Calculated properties

| crystal | space group | system | theory | remark | result |
|---|---|---|---|---|---|
| originally bare m-ZrO₂(1̄11) slab with 1.5 S atoms/nm² substituted on O sites | - | 1.33 nm^2 surface supercell | r²SCAN+rVV10 | - | number of severed backbonds in the slab cell 0.0 |
| amorphous InGaZnO₄ quenched at 270 K/ps | - | mean spectrum of 8 random O atoms, melt-quench model no. 1, without defects, 1 eV smearing, energy calibration from the experimental ZnO peak position | r²SCAN with half a core hole | such values missed their lab check; a learned potential made the glass | oxygen K-edge XAS onset (0.25 Mb cross-section threshold) 531.96 eV; intensity-weighted mean energy of the O K-edge absorption (528–548 eV) 538.74 eV; O K-edge absorption peak energy (single peak) 537.0 eV |
| diffusion of the Cu vacancy along the metastable form of the coincidence interface of Al-terminated θ-CuAl2(001) with Ta-terminated WC-type TaN(0001) | - | matched at 3:15 surface cells, rotated by 15°, TaN strained by 0.1% and -3.7% | r2SCAN | this method missed its lab check; an idealized interface; the clean interface may be only metastable | ΔE_seg (reference: same defect in bulk CuAl₂, negative = segregation favored) -1.12 eV |
| gaseous RuI2(CO) | - | name: carbonyldiiodoruthenium | CCSD(T)//ωB97X-D3(BJ) | not checked against measurements; probably a little low, as the bonds to iodine come out too short | vertical EA 3.23 eV; first VDE of the corresponding monoanion 3.41 eV |
| atomic Cl adsorbed on Mo(110), with half a layer of O in threefold hollows (2×1) | - | θ = 0.89 nm⁻² | r²SCAN+rVV10 | - | Bader charge on the adsorbate (net, positive for electron loss) -0.54 e; adsorption-induced work function change 0.05 eV; unsigned net spin moment of the adsorbate by Hirshfeld population analysis 0.00 Bohr magnetons |
| AlB2-type NbB2 | P6/mmm | r2SCAN structure | r2SCAN | - | Sharvin conductance per unit area through the (0001) plane 1.26 ×10¹⁵ S/m²; Sharvin conductance per unit area through the (101̄0) plane 1.24 ×10¹⁵ S/m²; Sharvin conductance per unit area through the (112̄0) plane 1.25 ×10¹⁵ S/m²; Sharvin conductance per unit area through the (101̄1) plane 1.24 ×10¹⁵ S/m² |
| NH₂/NH-terminated a-Si₃N₄ (4.3 NH₂ nm⁻², 4.3 NH nm⁻²) | - | etch step (*N)SiF3 + H2O(g) → *NH + SiF3(OH)(g) (H2O breaking the last Si-N back bond; once the site has reacted with 2 HF; the site also has a dative bond to *NH2), Si site, nearest neighbors before the step: F 1.61 Å, F 1.61 Å, F 1.63 Å, N 1.73 Å, N 2.15 Å, bond broken: 1.73 Å, cell area: 1.16 nm² | HSE06-D3(BJ)//r²SCAN+rVV10 | its edge-sharing tetrahedra may be unusually reactive; one patch of a glass that a learned potential made; one site of one small amorphous model; the surface is metastable, as it has a lower form | computed gap between the highest occupied and lowest unoccupied levels of the thin slab, surface states included, after the step and loss of any gaseous product 4.46 eV; highest occupied energy level of the slab relative to vacuum after the reaction step and removal of any gaseous product -5.30 eV; lowest unoccupied orbital energy ε_LUMO of the slab relative to E_vac (post-step, any volatile product removed) -0.84 eV |
| decomposition of the RuO adsorbate to Ru and O adatoms on aluminum-terminated RuAl(100) | - | - | RPBE//rev-vdW-DF2 | the program warned about an electronic state | intrinsic activation energy of the surface step, from the adsorbed reactant 0.53 eV |